First-principles data

Q: What does TPSS give for epsilon-TaN (P-62m, No. 189)?
A: The density of states within about 0.4 eV of the Fermi energy is 0.115 states/eV per atom.

Task: estimate the WC result for sodium on the gallium site (NaGa) in CsCl-type CoGa (1 in 16).
Answer: density of states within about 0.4 eV of the Fermi energy 0.538 states/eV per atom

Task: estimate the r2SCAN result for silver on the ruthenium site (AgRu) (13-fold site) in Ti2Ta2NbRu5 (P4/mmm, No. 123) (1 in 20).
Answer: a-axis lattice constant 3.073 Å, length of lattice vector c 16.30 Å and per-atom volume change ΔV/V0 0.555 %

Task: estimate the HSE06+D3(BJ) result for a two-dimensional crystal of Cu2Sb2S5 (C2/m, No. 12) (1 layer).
Answer: density of states within about 0.2 eV of the Fermi energy 0.416 states/eV per atom

Task: estimate the r²SCAN+SOC result for the (100) face of Y2Te3 (Fddd, No. 70) (8.6 Å film) (remark: doubtful: it includes the strain energy of another functional's geometry).
Answer: surface energy γ 0.70 J/m2

Q: What does MS1 give for a neutral indium vacancy (VIn) (site 2 of 5) in In5GaP5Sb (Pmm2, No. 25) (24-atom cell, from the pure elements) (remark: doubtful: it includes the strain energy of another functional's geometry)?
A: The formation enthalpy is 2.32 eV.

Q: What does rSCAN give for a neutral Te vacancy in KScSeTe (R3m) (28-atom cell) (remark: doubtful: the moment doesn't fit the electron count, so bands are partly filled on this k-mesh)?
A: The M_tot per cell is 1.716 μB and the maximum spin magnetic moment on a single atom is 0.178 μB.

Task: estimate the PBEsol result for the (11-20) surface of Ca2LaAg2Ge2 (R-3m) (11.4 Å film).
Answer: surface energy γ 1.00 J/m2

Q: What does PBEsol give for a neutral zirconium vacancy (VZr) (site 1 of 2) in Zr3N2 (Immm, No. 71) (35-atom cell, Zr-rich)?
A: The formation enthalpy is 4.14 eV.

Q: What does LDA give for the (100) face of CoAlGe (P4/nmm, No. 129) (7.8 Å film) (remark: doubtful: it includes the strain energy of another functional's geometry)?
A: The surface energy γ is 1.68 J/m2.

Task: estimate the PBEsol result for a neutral Ru vacancy (site 1 of 4) in Nb3Ru7Ir2 (P-4m2) (48-atom cell, from the pure elements).
Answer: formation enthalpy 2.59 eV

Q: What does r2SCAN give for copper on the magnesium site (CuMg) in MgZn3SSe3 (Cm, No. 8) (1 in 4) (remark: doubtful: the moment doesn't fit the electron count, so bands are partly filled on this k-mesh)?
A: The M_tot per cell is 0.522 μB and the maximum spin magnetic moment on a single atom is 0.215 μB.

Task: estimate the HSE06 result for La4Ag3Cu (P4/mmm, No. 123).
Answer: density of states within about 0.2 eV of the Fermi energy 0.739 states/eV per atom

Task: estimate the SG4 result for cubic Laves phase NbCr2.
Answer: density of states within about 0.4 eV of the Fermi energy 1.124 states/eV per atom

Task: estimate the r²SCAN+rVV10 result for Cd substituting for Al in NbCo3Al2 (P4/mmm) (1 in 8).
Answer: density of states within about 0.4 eV of the Fermi energy 0.601 states/eV per atom

Task: estimate the PBEsol result for the (11-20) face of La3ZnIn2 (P-3m1, No. 164) (8.1 Å film).
Answer: density of states within about 0.2 eV of the Fermi energy 1.147 states/eV per atom

Q: What does PBEsol give for Fe3Co3Ni (R3m, No. 160)?
A: The volume per atom is 10.7 Å^3/atom.

Q: What does HSE06 give for the (100) face of TiSi (Cmmm, No. 65) (5.4 Å film)?
A: The electron work function is 3.94 eV.

Task: estimate the PBEsol result for the (11-20) face of ordered Ba0.5Ca0.5As (P-6m2, No. 187) (9.5 Å film).
Answer: surface energy γ 0.79 J/m2

Task: estimate the r²SCAN+SOC result for a neutral C interstitial in YSc3C2S2 (P3m1) (32-atom cell, from the pure elements) (remark: doubtful: it includes the strain energy of another functional's geometry).
Answer: formation enthalpy 1.27 eV

Task: estimate the r²SCAN+D3(BJ)-ATM result for a neutral platinum vacancy (VPt) in TiMo5PtAl (Pmm2, No. 25) (32-atom cell, from the pure elements).
Answer: formation enthalpy 4.34 eV

Task: estimate the HISS result for silicon on the gallium site (SiGa) in Au5Ga2Ge2 (C2/m, No. 12) (1 in 6).
Answer: density of states within about 0.4 eV of the Fermi energy 0.303 states/eV per atom

Task: estimate the SevenNet-l3i5 (machine-learned potential) result for YTiCu5Pd (Pmm2, No. 25).
Answer: transverse elastic wave velocity in the polycrystal 2.015 km s⁻¹ and ΘD (elastic) 274.0 K

Q: What does SOGGA11 give for carbon on the oxygen site (CO) (4-fold site) in MgCu2O3 (Pmmn, No. 59) (1 in 24) (remark: doubtful: it includes the strain energy of another functional's geometry)?
A: The energy of substitution is 4.90 eV.

Q: What does optB86b-vdW give for Nb6RhAu (Pm-3, No. 200)?
A: The density of states within about 0.4 eV of the Fermi energy is 1.036 states/eV per atom.

Task: estimate the r2SCAN result for a (100) film of Pd2ZnIn2 (about 10 Å thick (on the ordered crystal's own axes), with Tl for the outermost In).
Answer: calculated Eg 0.00 eV

Q: What does HSE06 give for a (110)-oriented film of PtHg (about 8 Å thick, with Mn for the outermost Hg)?
A: The density of states within about 0.2 eV of the Fermi energy is 0.234 states/eV per atom, the spin polarization near the Fermi level is 6.40 % and the maximum spin magnetic moment on a single atom is 4.601 μB.

Task: estimate the v2-sregTM result for the (0001) face of RhNi3 (P63/mmc, No. 194) (4.1 Å film).
Answer: density of states within about 0.2 eV of the Fermi energy 1.210 states/eV per atom, spin polarization near the Fermi level -70.12 % and maximum spin magnetic moment on a single atom 0.925 μB

Q: What does SevenNet-0 (machine-learned potential) give for the (100) face of IrRhNi2 (I-4m2, No. 119) (5.4 Å film)?
A: The surface energy γ is 2.27 J/m2.

Q: What does LDA give for a neutral carbon vacancy (VC) (next to 2 C) in GeSi8C3 (Pmm2, No. 25) (48-atom cell, from the pure elements) (remark: doubtful: it includes the strain energy of another functional's geometry)?
A: The formation enthalpy is 1.32 eV.

Task: estimate the r²SCAN+D3(BJ) result for a two-dimensional crystal of MgSnSi2O6 (R3, No. 146) (3 layers) (remark: doubtful).
Answer: conduction band minimum below the vacuum level 0.71 eV

Task: estimate the LDA result for the (11-20) face of CdZn2Se3 (P3m1, No. 156) (6.1 Å film).
Answer: ionisation energy 5.90 eV